Calculated properties

MACE-MPA-0 (machine-learned potential) gives CrWSb2 [P-3m1] (remark: doubtful: it relaxed to a cell whose proportions differ from the given one's by over 8%) an energy of formation of 0.41 eV per atom.
r²SCAN+rVV10 gives TiAsCl [P3m1] an energy of formation of -1.11 eV per atom.
HSE06@PBE predicts that SnSi2O6 [C222] (uniaxial strain ε = +3% along [010]) has a calculated smallest direct gap of 5.090 eV.
SevenNet-l3i5+D3(BJ) (machine-learned potential) predicts that ZrTiO4 [Cmmm] has an energy of formation of -3.16 eV per atom. Experiment gives ZrTiO4 (Pbcn) a formation enthalpy of -2024.1 kJ/mol (298 K).